1. the asymmetric 61.9° grain boundary (1 -5 5)/(-7 -1 1) (Σ17) in A15 Mo3Si: r2SCAN areal excess volume 0.21 angstrom, minimum Si-Si distance 2.64 angstrom, minimum Si-Mo internuclear distance 2.36 angstrom, minimum Mo-Mo distance 2.42 angstrom